First-principles data

Q: What does CHGNet 0.3.0 (machine-learned potential) give for 4H-silicon carbide (uniaxial [1-100] strain of +1.6%)?
A: The energy relative to the unstrained cell is 1.259 meV/atom and the uniaxial stress, positive in tension is 2.545 GPa.

Task: estimate the PET-OMAD-S (machine-learned potential) result for WGeSi (Pm).
Answer: shear modulus (Hill average) 153.2 GPa and Young's modulus (Hill average) 366.4 GPa

Task: estimate the PBEsol result for ZrTiVN (P-6m2, no. 187).
Answer: volume 13.9 Å³/atom

Task: estimate the PBEsol result for Au2GaSn2Sb (P-4m2, no. 115).
Answer: density 9.631 g/cm³, mean distance to the nearest neighbour 2.824 Å, lattice constant a 4.630 Å, lattice constant c 6.618 Å and mean distance from the Ga site to its 4 nearest neighbours 2.777 Å

Task: estimate the PBE result for ordered In0.25Al0.75Sb0.25As0.75 (R3m, no. 160).
Answer: formation energy -0.31 eV/atom

Q: What does PBEsol give for AlPO4 (aluminium phosphate) (I-4, no. 82)?
A: The bulk modulus is 19 GPa.
As measured, AlPO4 (berlinite, P3121) has a bulk modulus of 36 GPa (single crystal, isothermal, pressure derivative assumed 4, static compression).

Task: estimate the PBE result for an ultrathin sheet of V2O5 (vanadium(V) oxide) (-1.2% uniaxial strain along the shortest lattice vector).
Answer: electron affinity 6.68 eV

Q: What does PBEsol give for Fe2Mn3 (I4/mmm, no. 139) (remark: not the ground state)?
A: The magnetic moment is 1.42 μB/atom.

Q: What does Stillinger-Weber (force field) give for zinc-blende cadmium sulphide (F-43m, no. 216) (biaxially strained by -0.75% in the (110) plane)?
A: The energy relative to the unstrained cell is 1.181 meV/atom and the mean in-plane stress, positive in tension is -1.023 GPa.

Task: estimate the PBE result for ordered Na0.5Li0.5TaO3 (R32, no. 155).
Answer: formation energy -2.65 eV/atom

Task: estimate the WC result for B2 CoGa (Pm-3m) (+3% biaxial strain in the (110) plane).
Answer: density of states within about 0.2 eV of the Fermi level 0.648 states/eV per atom and mean Fermi velocity 2.668 10⁵ m/s

Task: estimate the PBEsol result for ScInN2 (Pmn21) (+1.6% uniaxial strain along [001]).
Answer: volume 14.8 Å³/atom

Q: What does PBE give for Ag5CuSn2 (Pmm2)?
A: The longest distance from Ag to its first shell of neighbours is 3.075 Å.

Task: estimate the PET-OMat-S (machine-learned potential) result for GaBN2 (R3m) (at 10 GPa).
Answer: volume 8.4 Å³/atom

Q: What does PET-MAD-S 1.6 (machine-learned potential) give for ordered Ga0.5Al0.5Sb (R3m, no. 160) (biaxially strained by +0.5% in the (0001) plane)?
A: The volume is 29.5 Å³/atom.

Task: estimate the LDA result for ordered Ba0.5Ca0.5WO4 (I-4, no. 82) (lattice fixed to that of BaSrW2O8) (remark: doubtful).
Answer: hole mass (harmonic mean over directions) 2.401 m_e

Q: What does PBE give for ordered Cd0.5Hg0.5S0.5Te0.5 (P3m1, no. 156)?
A: The formation energy is -0.27 eV/atom.

Task: estimate the PBEsol result for RuCo2Ni3Si3 (Amm2, no. 38) (lattice fixed to that of RuPd2Ni3Si3).
Answer: magnetic moment 0.15 μB/atom

Q: What does Stillinger-Weber (force field) give for Cd2Zn2S3Se (R3m) (remark: without LO-TO splitting)?
A: The highest zone-center phonon is 447 cm-1.

Q: What does PBEsol give for In4GaP3Sb2 (Cm) (remark: without LO-TO splitting)?
A: The highest zone-center phonon is 330 cm-1.

Q: What does r2SCAN give for Fe3TeO6 (R3)?
A: The density of states within about 0.2 eV of the Fermi level is 0.454 states/eV per atom, the spin polarisation near the Fermi level is -15.78 % and the largest spin moment on one atom is 3.679 μB.

Q: What does PBE give for an ultrathin sheet of GeIn2STe3?
A: The work function is 4.93 eV.

Task: estimate the LDA result for ordered MnGa0.5Al0.5 (Pmmm, no. 47) (spin polarisation off) (remark: doubtful: it includes the strain energy of another functional's geometry).
Answer: energy relative to the ferromagnetic start 148.5 meV per Mn atom

Task: estimate the WC result for TiNbO4 (Cmmm).
Answer: density of states within about 0.2 eV of the Fermi level 0.553 states/eV per atom